compound; symmetry; case; functional; result; experiment
Cs2InGaBr6; Fm-3m; -; DFT-HSE06; calculated band gap E_g 0.76 eV; -
Be2 La1 Rh2; I4/mmm, tetragonal; spin-restricted; DFT-r2SCAN; "crystallographic density D_x 7.38 g/cc; cohesive energy 5.12 eV atom⁻¹; DOS(E_F) 0.44 per eV per atom"; -
B3 Li1 Mg1 Ni4; C222, orthorhombic; -; DFT-r2SCAN; total magnetic moment per atom 0.00 μB per atom; -
Au1 C2 Ca2; C2/m, monoclinic; -; DFT-PBE; total magnetic moment per atom 0.00 μB per atom; -
Cd1 Li2 O4 Si1; Pmn21, orthorhombic; -; DFT-r2SCAN; "crystallographic density D_x 4.15 g/cc; ΔE vs. competing phases -26 meV/atom; cohesive energy 4.92 eV atom⁻¹"; -
I2 V1; Fd-3m, cubic; -; DFT-r2SCAN; "crystallographic density D_x 5.04 g/cc; cohesive energy 3.26 eV atom⁻¹"; I2 V1 (P-3m1): density 5.25 g/cm³ (X-ray density), cohesive energy 3.4 eV per atom (heats of formation)
YCr4Al8; I4/mmm; -; DFT-PBE; "maximum local moment m_max 2.02 μB; net magnetization 0.00 T; unsigned degree of spin polarisation at E_F 0.0 %; energy gain of the FM state over the most stable alternative spin configuration -76 meV per magnetic atom"; -
MoSiO4; C2/m; -; DFT-r2SCAN; mean atomic volume 10.5 Å3/atom; -
Ba2LuSbO6; Fm-3m; -; DFT-r2SCAN; "crystallographic density D_x 7.57 g/cc; cohesive energy 5.75 eV atom⁻¹"; -
Ag1 Cs2 Sb1; Cmcm, orthorhombic; -; DFT-HSE06; calculated band gap E_g 1.74 eV; -
SrCoTi2O6; R3; -; r2SCAN+U; calculated minimum direct band gap 3.06 eV; -
ZrAl3-type Pd3Tl; I4/mmm, tetragonal; -; DFT-r2SCAN; "crystallographic density D_x 13.15 g/cc; ΔE vs. competing phases -36 meV/atom; cohesive energy 3.84 eV atom⁻¹; DOS(E_F) 0.20 per eV per atom"; -